Calculated properties

Crystal	Symmetry	Theory	Mean bond length between the Nd site and its 20 nearest neighbours [Å]
Nd2Ru3Fe3Si4	P2/m	DFT-PBEsol	3.224